Simulation summary

| Crystal | Case | Method | Remark | q_Bader(Sn) [e] | Σq_Bader over the ligands [e] | Outward movement of the Sn atom [Å] | Number of surface bonds retained by the Sn atom |
|---|---|---|---|---|---|---|---|
| fluorinated rutile SnO2(110), with 9.3 F per nm² | top Sn atom (originally bonded to 5 O and 1 F) carrying 4 tfac (the surface has 4 F fewer; tfac = trifluoroacetylacetonate), 1.29 nm² cell | r2SCAN+rVV10 | a state may be metastable; crowded by its periodic images; sensitive to the slab's thickness | 2.67 | -2.54 | 4.55 | 0 |